Computed values

crystal; space group; theory; theoretical density [g/cm^3]; cohesive energy E_c [eV atom⁻¹]
trigonal Ca3I2Sn; P3112, No. 151; r2SCAN+rVV10; 3.96; 3.42